We ran DFT-r2SCAN on Cs2Te3 [No. 36] and found that its volume per atom is 47.0 Å³/atom. We ran DFT-r2SCAN on SrYCuSe3 [Cmcm] and found that its electron band mass is 0.63 m_0.